compound	symmetry	functional	result
CdPtTh	P-62m	r2SCAN	net magnetization 0.00 μB per atom
SrYAgS3	C2/m	r2SCAN	mean atomic volume 23.3 A^3/atom
LuTiNbO6	R3	r2SCAN	mean atomic volume 13.2 A^3/atom
NaAuSb2I8	C2/m	r2SCAN	theoretical density 4.93 g/cm^3; ΔE vs. competing phases 23 meV/atom; atomization energy per atom 2.13 eV/atom